- a free-standing (101) film of 8 cation layers cut from polar orthorhombic (Pca21) HfO2, polar axis c, with 3 × (O replaced by 2 F) on each face per 36 Å² cell: LDA on r²SCAN+rVV10 geometries (remark: not checked against measurements; it may have no barrier to the lower form; only metastable) vacuum-level shift on going from the negatively to the positively polarised face -1.45 eV
- unsupported 4-cation-layer (001) slab cleaved from ferroelectric o-Hf₀.₅Zr₀.₅O₂ (Pca21), polar axis c, Hf and Zr in alternate planes, with 2 H2O taken up on each face and 1 × (H⁺ taken off on the positive face and H⁺ added on the negative face) per 26 Å² cell: r²SCAN on r²SCAN+rVV10 geometries (remark: not checked against measurements; sensitive to the arrangement of H) vacuum-level shift on going from the negatively to the positively polarised face 0.41 eV
- unsupported 12-cation-layer (101) slab cleaved from ferroelectric o-ZrO₂ (Pca21), polar axis c, with 1 × (OH⁻ added on the positive face and H⁺ added on the negative face) per 37 Å² cell: r²SCAN+rVV10 (remark: not checked against measurements; sensitive to the arrangement of H) vacuum-level shift on going from the negatively to the positively polarised face 0.21 eV